According to r2SCAN, LaCoNi2 (No. 166) has an electric field gradient (EFG) Vzz at lanthanum nuclei of -15.4 ×10²¹ V/m², a η of the EFG at La of 0.00, a magnitude of the La quadrupole coupling constant of 76.6 MHz, a maximum lanthanum nuclear quadrupole resonance (NQR) frequency of 16.4 MHz, an electric field gradient (EFG) Vzz at cobalt nuclei of 3.79 ×10²¹ V/m² and a η of the EFG at Co of 0.00.
At the r2SCAN+rVV10 shifted to the HSE06 gap level, C4H8O2 (No. 2) shows a long-wavelength refractive index of 1.53, an ε∞ of 2.34, an index of refraction at 589 nm of 1.54, a zero-frequency electronic birefringence Δn(0) of 0.095, a birefringence Δn at 589 nm of 0.100 and an Abbe number (νd) of 71.
According to r2SCAN+U, SrLaCoMnO6 (No. 8) has an electron effective mass for density of states calculations of 10 mₑ, a conduction band effective density of states Nc at 300 K of 8.5e+20 cm^-3, an energy distance to the next-lowest conduction band with the same spin orientation of 0.02 eV, a mh* of 0.96 mₑ, a density-of-states mass md* for holes of 2.1 mₑ and a valence band effective density of states Nv at 300 K of 7.9e+19 cm^-3.
At the r2SCAN level, MgZr2Au6 (No. 12) shows a heat of formation of -0.59 eV atom⁻¹.